Computed values

Formula, Symmetry, Case, Method, Atomic spin population (Voronoi partitioning) [electrons], Atomic d spin population ρd (PAW sphere) [electrons]
monoclinic hafnium(IV) oxide, #14, "nearest-neighbor Zr_Hf–Ti_Hf pair, charge -1, spin 1/2, about C1 symmetry, nucleus: Hf with 7 O at 2.05 to 2.25 Å, 3.41 Å from the atom with the most spin", DFT-HSE06, 0.003, 0.002